GaSb (gallium antimonide), (110) surface, 17.3 Å film / HSE06@PBE / CBM depth below vacuum: 3.76 eV; vs expt.: electron affinity 4.06 eV (single crystal, (110) face, photoelectric threshold minus gap)
tetragonal GaTaO$_{4}$ (gallium tantalate) (space group I4$_{1}$/amd) / r²SCAN+D3(BJ)+SOC / calculated direct band gap: 4.177 eV
GeSiO4 (space group Cmmm), B substituting for Si, 1 in 4 / PET-OMat-S (machine-learned potential) / energy of substitution: 4.88 eV
Ni (nickel), (0001)-oriented slab, about 12 Å thick / r2SCAN meta-GGA / density of states N(E) averaged over approximately E$_{F}$ ± 0.2 eV: 1.445 states/eV per atom / spin polarization near the Fermi level: -79.97 % / maximum local spin moment: 0.812 μ_B